Relaxed structures from a DFT study of the gas-phase abstraction Rh(EtCp)(CO)2 + Br → Rh(cyclo[C(CHCH3)CHCHCHCH])(CO)2 + HBr

They can include metastable forms and fragments. Learned potentials proposed many of the starting structures.

A free molecule (9 C, 8 H, 2 O and 1 Rh atoms, doublet), relaxed in ωB97X-D3(BJ):
20
pbc="F F F"
Rh -0.745 1.074 -0.69
C 2.563 -1.012 0.839
H 2.826 0.039 0.606
H 3.451 -1.627 0.634
H 2.367 -1.053 1.925
C 1.382 -1.466 0.043
H 1.524 -2.175 -0.778
C 0.084 -0.941 0.237
C -1.085 -1.211 -0.534
H -1.137 -1.881 -1.391
C -2.189 -0.463 0.018
H -3.22 -0.513 -0.332
C -1.734 0.242 1.167
H -2.338 0.858 1.831
C -0.321 0.067 1.223
H 0.334 0.482 1.989
C -1.523 1.71 -2.27
O -2.005 2.085 -3.237
C 0.504 2.464 -0.662
O 1.26 3.322 -0.617

The reactants' complex (1 Br, 9 C, 9 H, 2 O and 1 Rh atoms, doublet), relaxed in ωB97X-D3(BJ):
22
pbc="F F F"
Rh 0.452 0.87 -0.883
C -2.169 -1.309 0.504
H -2.882 -2.114 0.739
H -2.182 -1.156 -0.585
H -2.532 -0.391 0.995
C -0.762 -1.684 0.965
H -0.785 -2.003 2.022
H -0.404 -2.545 0.381
C 0.26 -0.586 0.844
C 0.152 0.768 1.37
H -0.727 1.185 1.862
C 1.363 1.442 1.134
H 1.596 2.471 1.402
C 2.222 0.529 0.411
H 3.239 0.743 0.083
C 1.579 -0.74 0.349
H 1.963 -1.628 -0.15
C -1.328 1.23 -1.507
O -2.376 1.455 -1.878
C 1.247 1.957 -2.239
O 1.744 2.581 -3.046
Br 0.33 -1.076 -2.772
